Calculated properties

## Zn<sub>2</sub>ScLa [P4/mmm, no. 123], (110) surface plane, film 9.7 angstroms in thickness
v2-sregTM results
remark: doubtful
average DOS within approximately ±0.2 eV of the Fermi level: 1.100 states/eV per atom

## Al<sub>3</sub>ZnPt<sub>4</sub> [I4/mmm, no. 139]
DFT (PBEsol) results
average DOS within approximately ±0.2 eV of the Fermi level: 0.362 states/eV per atom

## Sn<sub>4</sub>PSe<sub>3</sub> [I4/mmm, no. 139], (100) surface plane, film 14.5 angstroms in thickness
HISS results
average DOS within approximately ±0.2 eV of the Fermi level: 0.238 states/eV per atom

## SrRuSi2, (010) film, about 8 Å thick (on the ordered crystal's own axes), with Os for the outermost Ru
DFT (PBEsol) results
average DOS within approximately ±0.2 eV of the Fermi level: 0.596 states/eV per atom

## TaW2Mo [P4mm], (110) surface, 4.5 Å film
r2SCAN meta-GGA results
average DOS within approximately ±0.2 eV of the Fermi level: 1.162 states/eV per atom

## Pu2O3 [P-3m1], (10-11) surface, 8.5 Å film
r2SCAN meta-GGA results
remark: doubtful
average DOS within approximately ±0.2 eV of the Fermi level: 0.814 states/eV per atom
spin polarisation near the Fermi level: 99.99 %

## TaSr<sub>2</sub>O<sub>4</sub> [I4/mmm, no. 139]
DFT (PBEsol) results
average DOS within approximately ±0.2 eV of the Fermi level: 0.347 states/eV per atom
VRH shear modulus G: 65.70 GPa
Young's modulus (Voigt–Reuss–Hill average): 171.2 GPa
elastic stiffness c11: 305.7 GPa
elastic stiffness c12: 54.10 GPa
elastic stiffness c13: 82.51 GPa

## AlB2-type tantalum diboride [P6/mmm, no. 191], (11-20) surface plane, film 6.2 angstroms in thickness
BLYP results
average DOS within approximately ±0.2 eV of the Fermi level: 0.230 states/eV per atom

## SnNb<sub>5</sub> [Cmmm, no. 65], (100) surface plane, film 6.9 angstroms in thickness
HSE06 hybrid DFT results
average DOS within approximately ±0.2 eV of the Fermi level: 0.778 states/eV per atom

## Pd<sub>6</sub>Ca<sub>2</sub>Si [R-3m, no. 166], (0001) surface plane, film 20.2 angstroms in thickness
HISS results
average DOS within approximately ±0.2 eV of the Fermi level: 0.263 states/eV per atom

## CrW<sub>4</sub>V<sub>5</sub> [P4/mmm, no. 123], (110) surface plane, film 8.5 angstroms in thickness
HSE12s results
average DOS within approximately ±0.2 eV of the Fermi level: 0.723 states/eV per atom

## Al<sub>5</sub>Ni [P4/mmm, no. 123]
HISS results
average DOS within approximately ±0.2 eV of the Fermi level: 0.281 states/eV per atom

## Mo<sub>6</sub>Ta<sub>5</sub>Hf [Immm, no. 71], (001) surface plane, film 13.6 angstroms in thickness
r2SCAN meta-GGA results
average DOS within approximately ±0.2 eV of the Fermi level: 0.869 states/eV per atom

## FeNiSe4 [P21/c], (010) surface, 11.6 Å film
BEEF-vdW results
average DOS within approximately ±0.2 eV of the Fermi level: 0.614 states/eV per atom
largest atomic spin magnetic moment: 0.002 Bohr magnetons

## inverse Heusler GaFeMn<sub>2</sub> [F-43m, no. 216], (110) surface plane, film 4.0 angstroms in thickness
BEEF-vdW results
average DOS within approximately ±0.2 eV of the Fermi level: 1.224 states/eV per atom
spin polarisation near the Fermi level: -32.91 %
largest atomic spin magnetic moment: 3.113 Bohr magnetons

## ZnCa<sub>4</sub>Sr<sub>3</sub> [P4/mmm, no. 123], (110) surface plane, film 5.5 angstroms in thickness
DFT-LDA results
average DOS within approximately ±0.2 eV of the Fermi level: 1.083 states/eV per atom

## Rh<sub>8</sub>Ti [I4/mmm, no. 139], (110) surface plane, film 22.8 angstroms in thickness
DFT (PBEsol) results
average DOS within approximately ±0.2 eV of the Fermi level: 1.351 states/eV per atom

## Pd<sub>5</sub>PtGeSi<sub>2</sub> [Amm2, no. 38], (010) surface plane, film 5.6 angstroms in thickness
r2SCAN meta-GGA results
average DOS within approximately ±0.2 eV of the Fermi level: 0.248 states/eV per atom

## NbTi<sub>2</sub>CN<sub>2</sub> [I4mm, no. 107], (100) surface plane, film 4.6 angstroms in thickness
r2SCAN meta-GGA results
remark: doubtful
average DOS within approximately ±0.2 eV of the Fermi level: 0.445 states/eV per atom

## Fe2CoPt3, (010) film, about 11 Å thick ({110} on the underlying tetragonal axes), with Mn for the outermost Fe
HSE06 hybrid DFT results
average DOS within approximately ±0.2 eV of the Fermi level: 0.355 states/eV per atom
spin polarisation near the Fermi level: -33.06 %
largest atomic spin magnetic moment: 4.443 Bohr magnetons

## CoIr<sub>4</sub>Ru<sub>4</sub>, (100) film, ~8 Å thick, indexed on the ordered crystal's axes, outermost Ir replaced by Pt
DFT-LDA results
average DOS within approximately ±0.2 eV of the Fermi level: 1.214 states/eV per atom
spin polarisation near the Fermi level: -5.92 %
largest atomic spin magnetic moment: 0.902 Bohr magnetons

## Sn<sub>2</sub>AgAuCo [P3m1, no. 156]
DFT-LDA results
average DOS within approximately ±0.2 eV of the Fermi level: 0.453 states/eV per atom
largest atomic spin magnetic moment: 0.002 Bohr magnetons

## Sc<sub>5</sub>GeS<sub>4</sub>, (110) film, ~12 Å slab cut parallel to {210} of the cubic parent structure, with Y occupying the outermost Sc sites
mBEEF results
average DOS within approximately ±0.2 eV of the Fermi level: 0.470 states/eV per atom

## manganese aluminum [P4/mmm, no. 123], (101) surface plane, film 12.8 angstroms in thickness
DFT (PBEsol) results
average DOS within approximately ±0.2 eV of the Fermi level: 0.691 states/eV per atom
spin polarisation near the Fermi level: -40.15 %
largest atomic spin magnetic moment: 2.747 Bohr magnetons